Simulation summary

formula; space group; system; method; remark; result
theta-alumina; -; nearest-neighbor Mg_Al–Hf_Al pair, charge +1, spin 1/2, on the Al site with 6 O at a mean 1.93 Å and the Al site with 6 O at a mean 1.93 Å, about C1 symmetry, nucleus: O with 2 Al at 1.83 to 1.96 Å and 1 Mg at 2.08 Å, with the most spin; PBEsol on HSE06 geometries; HSE06, which gave the structure, may spread the hole too far; "isotropic ¹⁷O hyperfine coupling a -18.7 MHz; axial ¹⁷O hyperfine coupling b (A∥ = a + 2b) -64.2 MHz; quadrupole coupling eQVzz/h of ¹⁷O -5.99 MHz; net spin on the atom (in its Voronoi cell) 0.433 electrons"
anatase (titanium dioxide); -; nearest-neighbor N_O–F_O pair, charge +1, spin 1/2, about Cs symmetry, nucleus: O with 3 Ti at 1.81 to 2.06 Å, 2.55 Å from the atom with the most spin; DD-PBE0 on HSE06 geometries; this charge is never the stable one; "isotropic ¹⁷O hyperfine coupling a -1.20 MHz; axial ¹⁷O hyperfine coupling b (A∥ = a + 2b) -1.70 MHz; quadrupole coupling eQVzz/h of ¹⁷O 0.93 MHz; net spin on the atom (in its Voronoi cell) 0.012 electrons"
rutile tin dioxide; -; Ag_Sn, charge -1, spin 1, about D2h symmetry, nucleus: O with 2 Sn at 2.02 Å and 1 Ag at 2.12 Å, 2.12 Å from the atom with the most spin, mean of 2 alike; r²SCAN on HSE06 geometries; in a test radical the isotropic part was over 25% off the all-electron value; "isotropic ¹⁷O hyperfine coupling a -50.1 MHz; axial ¹⁷O hyperfine coupling b (A∥ = a + 2b) -12.3 MHz"
cubic yttrium oxide; -; Sb_Y, charge -3, spin 1/2, on the Y site with 6 O at a mean 2.28 Å, about C2 symmetry, nucleus: O with 4 Y at 2.19 to 2.33 Å, 3.73 Å from the atom with the most spin, mean of 2 alike; PBEsol on HSE06 geometries; this charge is never the stable one; "isotropic ¹⁷O hyperfine coupling a -14.0 MHz; axial ¹⁷O hyperfine coupling b (A∥ = a + 2b) -4.08 MHz; quadrupole coupling eQVzz/h of ¹⁷O -0.52 MHz; net spin on the atom (in its Voronoi cell) 0.049 electrons"
monoclinic HfO2; P21/c; Sn on Hf's site next to interstitial N, charge +2, spin 1/2, about C1 symmetry, nucleus: O with 4 Hf at 2.08 to 2.25 Å, 2.41 Å from the atom with the most spin; PBEsol on HSE06 geometries; -; "isotropic ¹⁷O hyperfine coupling a -11.5 MHz; axial ¹⁷O hyperfine coupling b (A∥ = a + 2b) -3.79 MHz; quadrupole coupling eQVzz/h of ¹⁷O -1.07 MHz; net spin on the atom (in its Voronoi cell) 0.023 electrons"
HfZrO4; Pc; F on O's site next to Ti on Hf's site, polar orthorhombic phase, Hf and Zr in alternate (001) planes, charge -1, spin 1, on the O site with 2 Hf and 1 Zr at a mean 2.11 Å, about C1 symmetry, nucleus: O with 2 Zr at 2.11 to 2.18 Å, 1 Ti at 2.16 Å and 1 Hf at 2.17 Å, 2.16 Å from the atom with the most spin; DFT-HSE06; -; "isotropic ¹⁷O hyperfine coupling a 2.45 MHz; axial ¹⁷O hyperfine coupling b (A∥ = a + 2b) 0.57 MHz; quadrupole coupling eQVzz/h of ¹⁷O -1.24 MHz; field-gradient asymmetry η 0.57; net spin on the atom (in its Voronoi cell) 0.032 electrons; net s spin on the atom (in its PAW sphere) -0.001 electrons"
monoclinic gallium oxide; -; nearest-neighbor Ca_Ga–Al_Ga pair, charge 0, spin 1/2, on the Ga site with 6 O at a mean 2.00 Å and the Ga site with 6 O at a mean 2.00 Å, about C1 symmetry, nucleus: O with 2 Ga at 1.87 to 1.88 Å and 1 Al at 1.90 Å, 2.6 Å from the atom with the most spin; r²SCAN on HSE06 geometries; in a test radical the isotropic part was over 25% off the all-electron value; "isotropic ¹⁷O hyperfine coupling a -19.2 MHz; axial ¹⁷O hyperfine coupling b (A∥ = a + 2b) -17.2 MHz"
antiferrodistortive strontium titanate; -; Ru_Ti, charge -1, spin 1/2, about C4h symmetry, nucleus: O with 2 Ti at 1.93 to 1.99 Å and 2 Sr at 2.67 to 2.68 Å, 4.47 Å from the atom with the most spin, mean of 4 alike; PBEsol on HSE06 geometries; some of the distortion may be the host's own; "isotropic ¹⁷O hyperfine coupling a -0.35 MHz; axial ¹⁷O hyperfine coupling b (A∥ = a + 2b) -0.94 MHz; quadrupole coupling eQVzz/h of ¹⁷O -0.54 MHz; net spin on the atom (in its Voronoi cell) 0.006 electrons"
zircon-type hafnium silicate; -; nearest-neighbor Si_Hf–P_Si pair, charge 0, spin 1/2, about C1 symmetry, nucleus: O with 2 Si at 1.66 to 1.77 Å and 1 Hf at 2.29 Å, 1.77 Å from the atom with the most spin; r²SCAN on HSE06 geometries; in a test radical the isotropic part was over 25% off the all-electron value; "isotropic ¹⁷O hyperfine coupling a -83.3 MHz; axial ¹⁷O hyperfine coupling b (A∥ = a + 2b) -8.11 MHz"
zincblende indium phosphide; -; nearest-neighbor Si_In–O_P pair, charge +1, spin 1/2, about Cs symmetry, nucleus: O with 1 Si at 1.62 Å and 1 In at 2.27 Å, part of the defect, 3.2 Å from the atom with the most spin; PBEsol on HSE06 geometries; this charge is never the stable one; "isotropic ¹⁷O hyperfine coupling a -116 MHz; axial ¹⁷O hyperfine coupling b (A∥ = a + 2b) -4.10 MHz; quadrupole coupling eQVzz/h of ¹⁷O -4.41 MHz; net spin on the atom (in its Voronoi cell) 0.080 electrons"
α-quartz silica; -; nearest-neighbor Sn_Si–Mg_Si pair, charge -1, spin 1/2, about C1 symmetry, nucleus: O with 2 Si at 1.61 to 1.63 Å, 4.64 Å from the atom with the most spin; DFT-HSE06; HSE06, which gave the structure, may spread the hole too far; "isotropic ¹⁷O hyperfine coupling a -1.43 MHz; axial ¹⁷O hyperfine coupling b (A∥ = a + 2b) -3.65 MHz; quadrupole coupling eQVzz/h of ¹⁷O -5.27 MHz; field-gradient asymmetry η 0.29; net spin on the atom (in its Voronoi cell) 0.019 electrons; net p spin on the atom (in its PAW sphere) 0.017 electrons"
m-zirconia; -; nearest-neighbor Al_Zr–Al_Zr pair, charge -1, spin 1/2, about C1 symmetry, nucleus: O with 1 Al at 1.92 Å and 1 Zr at 2.22 Å, with the most spin; DFT-HSE06; this charge is never the stable one; "isotropic ¹⁷O hyperfine coupling a -58.6 MHz; axial ¹⁷O hyperfine coupling b (A∥ = a + 2b) -117 MHz; quadrupole coupling eQVzz/h of ¹⁷O -13.0 MHz; field-gradient asymmetry η 0.46; net spin on the atom (in its Voronoi cell) 0.771 electrons; net s spin on the atom (in its PAW sphere) 0.013 electrons"
MgO; Fm-3m; S on O's site, charge +1, spin 1/2, about D2h symmetry, nucleus: O with 6 Mg at 2.10 to 2.14 Å, 3.0 Å from the atom with the most spin, mean of 8 alike; r²SCAN on HSE06 geometries; in a test radical the isotropic part was over 25% off the all-electron value; "isotropic ¹⁷O hyperfine coupling a -2.83 MHz; axial ¹⁷O hyperfine coupling b (A∥ = a + 2b) -4.23 MHz"
diamond cubic Si; Fd-3m; Te on Si's site next to interstitial O, charge +1, spin 1/2, about Cs symmetry, nucleus: O with 2 Si at 1.60 to 1.63 Å, part of the defect, 4.02 Å from the atom with the most spin; DFT-HSE06; probably depends on the cell's size; "isotropic ¹⁷O hyperfine coupling a -0.03 MHz; axial ¹⁷O hyperfine coupling b (A∥ = a + 2b) -0.57 MHz; quadrupole coupling eQVzz/h of ¹⁷O -5.28 MHz; field-gradient asymmetry η 0.22; net spin on the atom (in its Voronoi cell) 0.004 electrons; net p spin on the atom (in its PAW sphere) 0.002 electrons"
zircon (ZrSiO4); -; nearest-neighbor N_O–F_O pair, charge -1, spin 1/2, about Cs symmetry, nucleus: O with 1 Si at 1.61 Å and 2 Zr at 2.19 to 2.21 Å, 2.21 Å from the atom with the most spin, mean of 2 alike; r²SCAN on HSE06 geometries; "this charge is never the stable one; in a test radical the isotropic part was over 25% off the all-electron value"; "isotropic ¹⁷O hyperfine coupling a 2.09 MHz; axial ¹⁷O hyperfine coupling b (A∥ = a + 2b) -1.08 MHz"
hexagonal lanthanum oxide; P-3m1; nearest-neighbor Y_La–N_O pair, charge 0, spin 1/2, on the O site with 6 La at a mean 2.73 Å, about Cs symmetry, nucleus: O with 4 La at 2.36 to 2.45 Å, 5.01 Å from the atom with the most spin, mean of 2 alike; PBEsol on HSE06 geometries; -; "isotropic ¹⁷O hyperfine coupling a -1.97 MHz; axial ¹⁷O hyperfine coupling b (A∥ = a + 2b) -1.89 MHz; quadrupole coupling eQVzz/h of ¹⁷O -0.53 MHz; net spin on the atom (in its Voronoi cell) 0.012 electrons"